{"formula": "Sr2Ga", "sg": "Pnma", "case": "(101) surface", "xc": "r2SCAN+rVV10", "surface energy [J/m^2]": 0.47}
{"formula": "Li2HgSiSe4", "sg": "Pmn21, No. 31", "xc": "r2SCAN+rVV10", "Wulff-averaged surface energy [J/m^2]": 0.37, "E_f of a 5 nm nanoparticle [eV atom⁻¹]": -0.752}
{"formula": "ZrVFe", "sg": "Amm2, No. 38", "xc": "r2SCAN", "mean atomic volume [Å3/atom]": 15.7}
{"formula": "Zr3TiO8", "sg": "I-42m, No. 121", "case": "substitutional Pb impurity at the Ti site (Pb(Ti))", "xc": "the study of a defect (r2SCAN, against HSE06's band edges)", "ΔEf of the defect at midgap under optimal growth conditions for its formation [eV]": 1.52}
{"formula": "Sc4N", "sg": "C2/c, No. 15", "xc": "r2SCAN", "magnetization M [μB/atom]": 0.00}
{"formula": "(2 1 0)-oriented VCrC2 surface", "sg": "P4/mmm, No. 123", "xc": "PBEsol", "surface energy [J/m^2]": 1.77}
{"formula": "Cu7Ge", "sg": "Pmmn, No. 59", "xc": "r2SCAN", "mass density [g/cc]": 9.03, "ΔE vs. competing phases [meV per atom]": 14, "atomisation energy per atom [eV atom⁻¹]": 3.88, "electronic density of states at the Fermi level N(EF) [per eV per atom]": 0.29}
{"formula": "Pd4SnSb", "sg": "Pnma", "xc": "r2SCAN", "mean atomic volume [Å3/atom]": 17.2}